Q: What does GGA-PBEsol give for GaV₂C (space group P6₃/mmc)?
A: The rise of pressure for each kelvin at fixed volume and 300 K by PBEsol is 4.01 MPa/K.

Q: What does r2SCAN+rVV10 give for BiTlP₂S₆ (space group P2₁)?
A: The density is 4.65 g/cm³, the energy above competing phases is -17 meV/atom and the cohesive energy is 3.48 eV/atom.

Task: estimate the r2SCAN+U result for iron(II) pyrophosphate (space group P2₁/c).
Answer: formation energy -2.18 eV per atom

Q: What does r2SCAN+U give for Rb2KFeF5 (space group Pccn)?
A: The density is 3.43 g/cm³ and the energy above competing phases is 104 meV/atom.

Task: estimate the r2SCANh result for CuLi₃O₂ (space group P4₂/mcm).
Answer: formation energy -1.63 eV per atom

Task: estimate the r²SCAN result for IrTi₃C₂ (space group P6₃/mmc).
Answer: magnetic moment 0.00 μB per atom

Q: What does HSE give for MoNaS₂ (space group P-1)?
A: The theoretical least direct gap is 1.46 eV.

Q: What does r2SCAN+rVV10 give for K₂PoTe₂ (space group Cmce)?
A: The magnetic moment is 0.00 μB per atom.